Simulation summary

Calculations on a gain peak (mostly the symmetric S-H stretch of hydrogen-bonded SH2 bonded to Zn) in the infrared difference spectrum (after less before, reacting groups only, field normal to the surface, 20 cm-1 line width) of the step S-H* + MoO2Cl2 → S-MoO2Cl* + HCl on zincblende ZnS(110) surface with one H<sub>2</sub>S adsorbed per surface Zn atom and 1/3 of the molecules dissociated to SH + H (1.2 nm² cell) with r²SCAN+rVV10 (remark: not checked against measurements; the product may have lower forms) yield an IR intensity gain per cell, expressed as a single line of equal peak height of 1.3 km/mol.

With r²SCAN+rVV10, we obtain for a gain peak (mostly the O-H stretch of weakly hydrogen-bonded OH bonded to Hf and Si) in the infrared difference spectrum (after less before, reacting groups only, field normal to the surface, 20 cm-1 line width) of the step O-H* + HfCl4 → O-HfCl3* + HCl on fully OH-covered Si-face 4H-SiC(0001) surface (one OH on each surface Si) (1.0 nm² cell) (remark: not checked against measurements; an idealized termination; the product may have lower forms) an IR intensity gain per cell, expressed as a single line of equal peak height of 2.1 km/mol.

Calculations on a gain peak (mostly the O-H stretch of hydrogen-bonded OH bonded to Si; the higher in wavenumber of 2 such) in the infrared difference spectrum (after less before, reacting groups only, field normal to the surface, 20 cm-1 line width) of the step Sn-O-H* + HfCl4 → Sn-O-HfCl3* + HCl (earlier: SnCl4 binds at O-H and loses Cl as HCl, then H2O replaces the grafted group's Cl with OH, releasing HCl (three times)) on Q³ α-cristobalite SiO<sub>2</sub>(101) surface (4.9 SiOH nm⁻²) (1.6 nm² cell) with r²SCAN+rVV10 (remark: not checked against measurements; the product may have lower forms) yield an IR intensity gain per cell, expressed as a single line of equal peak height of 110 km/mol.

With r²SCAN+rVV10, we obtain for a gain peak (mostly the umbrella of CH3 bonded to C) in the infrared difference spectrum (after less before, reacting groups only, field normal to the surface, 20 cm-1 line width) of the step Si-H* + Hf(NEt2)4 → Si-Hf(NEt2)3* + HNEt2 on dimerized Si(100) slab (2×1 reconstruction, one terminal H per dimer atom) (1.2 nm² cell) (remark: not checked against measurements; the product may have lower forms) an IR intensity gain per cell, expressed as a single line of equal peak height of 7.0 km/mol.

With r²SCAN+rVV10, we obtain for a gain peak (mostly the Si-H stretch of SiH2 bonded to C and Ge) in the infrared difference spectrum (after less before, reacting groups only, field normal to the surface, 20 cm-1 line width) of the step SiH3CH3(g) → SiH2CH3* + H* (at two bonded surface atoms (bare Ge and bare Ge)) on Ge(110) with adsorbed H covering the rest of the surface (1.4 nm² cell) (remark: not checked against measurements; the product may have lower forms) an IR intensity gain per cell, expressed as a single line of equal peak height of 3.9 km/mol.

With r²SCAN+rVV10, we obtain for a gain peak (mostly the antisymmetric deformation of CH3 bonded to C) in the infrared difference spectrum (after less before, reacting groups only, field normal to the surface, 20 cm-1 line width) of the step Ru(dmbd)(CO)3 → Ru(dmbd)(CO)2* + CO* (dmbd = 2,3-dimethylbutadiene) on clean W(110) surface (1.1 nm² cell) (remark: not checked against measurements; the product may have lower forms) an IR intensity gain per cell, expressed as a single line of equal peak height of 6.4 km/mol.

Calculations on a gain peak (mostly the symmetric N-H stretch of NH2 bonded to two Ru) in the infrared difference spectrum (after less before, reacting groups only, field normal to the surface, 20 cm-1 line width) of the step NH3 → NH2* + H* (NH3 dissociates at a bond to H) on clean Ru(0001) surface (1.0 nm² cell) with r²SCAN+rVV10 (remark: not checked against measurements; the product may have lower forms) yield an IR intensity gain per cell, expressed as a single line of equal peak height of 1.5 km/mol.

With r²SCAN+rVV10, we obtain for a gain peak (mostly the symmetric B-H stretch of BH2 bonded to two Si) in the infrared difference spectrum (after less before, reacting groups only, field normal to the surface, 20 cm-1 line width) of the step B2H6(g) → BH3* + BH3(g) (at the two atoms of one dimer (bare Si and bare Si)) on H/Si<sub>0.25</sub>Ge<sub>0.75</sub>(001)-(2×1) (covered except at the reacting site) (2.5 nm² cell) (remark: not checked against measurements; the product may have lower forms) an IR intensity gain per cell, expressed as a single line of equal peak height of 23 km/mol.

With r²SCAN+rVV10, we obtain for a gain peak (mostly the bend of OH bonded to Al and Hf) in the infrared difference spectrum (after less before, reacting groups only, field normal to the surface, 20 cm-1 line width) of the step O-H* + Hf(NMe2)4 → O-Hf(NMe2)3* + HNMe2 on AlN(10-10), with one OH on each top Al and one H on each top N (0.9 nm² cell) (remark: not checked against measurements; noisy force constants; the product may have lower forms) an IR intensity gain per cell, expressed as a single line of equal peak height of 44 km/mol.

Calculations on a gain peak (mostly the umbrella of CH3 bonded to C) in the infrared difference spectrum (after less before, reacting groups only, field normal to the surface, 20 cm-1 line width) of the step ZnEt2 → ZnEt* + Et* on bare Ir(111) (1.0 nm² cell) with r²SCAN+rVV10 (remark: not checked against measurements; noisy force constants; the product may have lower forms) yield an IR intensity gain per cell, expressed as a single line of equal peak height of 2.5 km/mol.

With r²SCAN+rVV10, we obtain for a gain peak (mostly the antisymmetric deformation of CH3 bonded to C; the higher in wavenumber of 2 such) in the infrared difference spectrum (after less before, reacting groups only, field normal to the surface, 20 cm-1 line width) of the step SiH3(NiPr2) → SiH3* + NiPr2* on clean Mo(110) surface (1.1 nm² cell) (remark: not checked against measurements; the product may have lower forms) an IR intensity gain per cell, expressed as a single line of equal peak height of 17 km/mol.

Calculations on a gain peak (mostly the antisymmetric deformation of CH3 bonded to O) in the infrared difference spectrum (after less before, reacting groups only, field normal to the surface, 20 cm-1 line width) of the step O-H* + SiPh(OMe)3 → O-SiPh(OMe)2* + MeOH on (0001)-oriented α-Al<sub>2</sub>O<sub>3</sub> with a hydroxylated surface (15.3 bridging OH sites/nm²) (1.4 nm² cell) with r²SCAN+rVV10 (remark: not checked against measurements; the product may have lower forms) yield an IR intensity gain per cell, expressed as a single line of equal peak height of 3.5 km/mol.